MACE-MPA-0 (machine-learned potential) gives Ca2BiSb2 (space group Immm, no. 71) a cell volume per atom of 31.2 A^3/atom.
HSE predicts that CsKAgSb (space group P2_1/m, no. 11) has an a-axis lattice constant of 6.600 Å, a length of lattice vector b of 6.488 Å, a c lattice constant of 7.537 Å, a ρ_calc of 4.303 g/cm3, a mean nearest-neighbour distance of 3.220 Å and an interaxial angle β in the conventional cell of 106.2 deg.
r²SCAN gives TiTaSi (space group P4/nmm, no. 129) a cell volume per atom of 16.5 A^3/atom.
HSE predicts that MgY2ScC (space group P4/mmm, no. 123) has a bulk modulus B of 76 GPa.
Stillinger-Weber (force field) gives Cd4ZnTe5 (space group Imm2, no. 44) a VRH shear modulus G of 20.07 GPa, a modulus of elasticity (Hill average) of 52.36 GPa, a Hill-averaged Poisson ratio of 0.304, a longitudinal wave speed c_L in a polycrystal of 3.496 km s⁻¹, an aggregate shear-wave velocity V_S of 1.854 km s⁻¹ and a Debye temperature derived from elastic moduli of 192.7 K.
DFT-LDA gives BaPdLi2 (space group R-3m, no. 166) (remark: without LO-TO splitting) a highest phonon wavenumber at q = 0 (without LO–TO splitting) of 426 cm-1.
GGA-PBEsol predicts that InAl4PAs4 (space group R3m, no. 160) has an elastic constant C13 of 38.41 GPa, an elastic constant C33 of 138.1 GPa, an elastic constant C44 of 32.32 GPa, a Hill-averaged Poisson ratio of 0.277, a theoretical Vickers hardness (H_v, empirical model) of 5.603 GPa and a longitudinal wave speed c_L in a polycrystal of 5.534 km s⁻¹.
PET-MAD-S 1.6+D3(BJ) (machine-learned potential) gives Al2BP2As (space group P3m1, no. 156) (biaxially strained by -1.5% in the (10-10) plane) a ΔE vs. the undeformed cell of 5.725 meV per atom and a mean in-plane normal stress in the tension-positive convention of -3.394 GPa.